| compound | symmetry | system | theory | remark | result | observed |
|---|---|---|---|---|---|---|
| orthorhombic MgSnPSb | I2<sub>1</sub>2<sub>1</sub>2<sub>1</sub> | on the lattice of MgSnPAs | hybrid DFT (HSE06) | - | mean NN distance 2.523 angstrom; mean distance d<sub>avg</sub> of the 4 nearest atoms from the Sb site 2.697 angstrom | - |
| tetragonal CrNi<sub>12</sub>Sn<sub>3</sub> | P4/mmm | - | optPBE-vdW | - | mean density of states in a window of roughly ±0.4 eV centred on E<sub>F</sub> 0.819 states/eV per atom; spin polarization near the Fermi level 26.91 %; largest atomic spin magnetic moment 1.613 μB | - |
| Fe7Pt | Cmmm | on the lattice of Fe7Ni | DFT-PBEsol | - | magnetic moment 1.9 μB per atom | - |
| CuAu-I-type PtMn | - | +2.25% uniaxial strain along [100] | MS-PBEl | doubtful: the run may have ended in a false, metastable or unconverged electronic or spin state | mean density of states in a window of roughly ±0.4 eV centred on E<sub>F</sub> 0.416 states/eV per atom; largest atomic spin magnetic moment 3.834 μB | unstrained PtMn (P4/mmm): ordered moment = 4.3 μB (for Mn, atomically ordered) |
| Mg2SnSe4 | Cmc21 | - | DFT (r2SCAN) | - | CBM effective mass 0.36 m₀ | - |
| monoclinic Y<sub>2</sub>Pt<sub>2</sub>Ga<sub>3</sub> | C2/m | - | GAM | - | formation energy per atom -0.8 eV atom⁻¹ | - |
| hexagonal WSeTe | P-6m2 | - | PET-OMAD-S+D3(BJ) (machine-learned potential) | - | volume per atom 21 Å³/atom | - |
| trigonal Pb<sub>3</sub>MnBi<sub>2</sub>O<sub>9</sub> | P-3m1 | - | hybrid DFT (HSE06) | - | computed energy band gap 0.0 eV | - |
| trigonal GeSb<sub>4</sub>S<sub>7</sub> | P-3m1 | -0.75% biaxial strain in the (0001) plane | rev-vdW-DF2 | - | hole conductivity effective mass (directional harmonic mean) 0.344 m₀; strain energy E<sub>s</sub> 0.982 meV atom⁻¹; average in-plane normal stress (+ tensile, − compressive) -0.838 GPa | - |
| Ag2CdGeS3Te | Cm | - | MACE-MPA-0 (machine-learned potential) | - | frequency of the lowest Γ-point optical mode (negative values denote imaginary frequencies) 32.05 cm⁻¹ | - |
| monoclinic CmS<sub>2</sub> | P2<sub>1</sub>/m | - | DFT (r2SCAN) | - | volume per atom 21 Å³/atom | - |
| Y4Au2ZnGa | R-3m | - | r²SCAN+rVV10 | - | formation energy per atom -0.7 eV atom⁻¹ | - |
| monoclinic Ca<sub>2</sub>ScAgS<sub>4</sub> | P2/m | - | MACE-MPA-0 (machine-learned potential) | - | formation energy per atom -1.6 eV atom⁻¹ | - |
| triclinic C<sub>5</sub>H<sub>4</sub>N<sub>2</sub>O<sub>3</sub>S<sub>2</sub> | P-1 | - | HSE06+D3(BJ) | - | CBM effective mass 2.28 m₀ | - |
| rhombohedral PdZrF<sub>6</sub> | R-3 | at 4.5 GPa | DFT (r2SCAN) | - | unit-cell parameter a 4.952 angstrom; unit-cell edge length c 14.79 angstrom; ρ<sub>calc</sub> 4.942 g/cm^3; mean NN distance 2.027 angstrom; distance from zirconium to the closest atom in its first coordination shell 2.012 angstrom; d<sub>max</sub> from Zr to its first coordination shell 2.012 angstrom | - |
| C4F4S3 | P-1 | - | PBEsol+D3(BJ) | - | computed lowest direct bandgap 1.607 eV | - |
| Ti2CoN2 | I4/mmm | - | DFT-PBEsol | - | ρ<sub>calc</sub> 6.236 g/cm^3; mean NN distance 1.951 angstrom; unit-cell parameter a 2.928 angstrom; unit-cell edge length c 11.35 angstrom; mean distance d<sub>avg</sub> of the 5 nearest atoms from the Ti site 2.076 angstrom | - |
| ilmenite CdTiO3 | R-3 | at 6 GPa | DFT (r2SCAN) | - | unit-cell parameter a 5.219 angstrom; unit-cell edge length c 14.66 angstrom; ρ<sub>calc</sub> 6.001 g/cm^3; mean NN distance 1.943 angstrom | CdTiO3 (ilmenite, R-3) at ambient pressure: a = 5.248, c = 14.906 Å (low-temperature form), density = 5.8 g/cm³ |
| CaFeIrGe2 | F222 | I-4m2 order | EV93 | - | magnetic moment 0.4 μB per atom | - |
| orthorhombic Sc<sub>2</sub>MnNi<sub>2</sub> | Immm | - | SCAN | not the ground state | magnetic moment 0.8 μB per atom | - |
| rhombohedral Ti<sub>4</sub>NbCN<sub>4</sub> | R3m | - | BEEF-vdW | - | mean density of states in a window of roughly ±0.2 eV centred on E<sub>F</sub> 0.414 states/eV per atom | - |
| orthorhombic Sn<sub>5</sub>Zn<sub>2</sub>Se<sub>3</sub>Te<sub>4</sub> | Imm2 | - | DFT-PBEsol | - | formation energy per atom -0.3 eV atom⁻¹ | - |
| Nb3CrAl2C2 | P3m1 | - | DFT-PBEsol | - | volume per atom 13 Å³/atom | - |
| tetragonal Sc<sub>3</sub>Ag<sub>2</sub>Hg | P4/mmm | - | hybrid DFT (HSE06) | - | volume per atom 21 Å³/atom | - |
| tetragonal In<sub>3</sub>PBi<sub>2</sub> | P4/mmm | - | MS-PBEl | - | volume per atom 26 Å³/atom | - |
| tetragonal LaCoIn<sub>6</sub> | P4/mmm | - | DFT (r2SCAN) | - | mean density of states in a window of roughly ±0.2 eV centred on E<sub>F</sub> 0.413 states/eV per atom; modulus of rigidity (Hill average) 31.77 GPa; VRH-averaged elastic modulus E 82.25 GPa; elastic stiffness constant C<sub>11</sub> 106.1 GPa; elastic stiffness constant C<sub>12</sub> 48.94 GPa; elastic stiffness constant C<sub>13</sub> 48.41 GPa | - |
| tetragonal MnPt<sub>5</sub>Ga<sub>4</sub> | P4/mmm | - | DFT-PBEsol | - | frequency of the lowest Γ-point optical mode (negative values denote imaginary frequencies) 28.14 cm⁻¹ | - |
| trigonal Pt<sub>2</sub>Cu<sub>7</sub> | P-31m | - | SevenNet-l3i5 (machine-learned potential) | - | formation energy per atom -0.1 eV atom⁻¹ | - |
| rhombohedral LiNbCl<sub>6</sub> (lithium hexachloroniobate) | R-3 | - | vdW-DF-cx | - | CBM effective mass 1.47 m₀ | - |
| V4WCr3N4 | Amm2 | on the lattice of Nb4WCr3N4 | TASK | - | mean density of states in a window of roughly ±0.4 eV centred on E<sub>F</sub> 0.622 states/eV per atom | - |
| cubic CaNi<sub>3</sub>O<sub>4</sub> | Pm-3n | - | OFR2 | - | computed energy band gap 0.0 eV | - |
| orthorhombic In<sub>2</sub>AlSb<sub>3</sub> | Imm2 | - | DFT (r2SCAN) | - | ρ<sub>calc</sub> 5.189 g/cm^3; mean NN distance 2.729 angstrom; unit-cell parameter a 4.546 angstrom; b-axis lattice constant 13.63 angstrom; unit-cell edge length c 6.425 angstrom; mean distance d<sub>avg</sub> of the 4 nearest atoms from the Sb site 2.784 angstrom | - |